[DFT (PBEsol)] ordered Ga0.5Al0.5P in Cm, uniaxially strained by -1.2% along [010]: conduction-band effective mass = 0.33 m_0
[DFT (PBE)] β-NOTa: conduction-band effective mass = 0.81 m_0
[DFT (PBEsol)] AlGaIn2S6 in P-6m2: conduction-band effective mass = 0.09 m_0
[DFT (PBE)] FeH6MgPb in F-43m: conduction-band effective mass = 0.83 m_0
[PBE+U] GeMg2O6Si in R3: conduction-band effective mass = 0.40 m_0
[DFT (PBE)] Al2InO8ScSn2 in Pm, at 3 GPa (remark: doubtful): conduction-band effective mass = 0.70 m_0
[DFT (PBEsol)] SnC2O6 in C222: conduction-band effective mass = 0.65 m_0
[rSCAN] ordered In0.5Ga0.5S in P-6m2: conduction-band effective mass = 0.18 m_0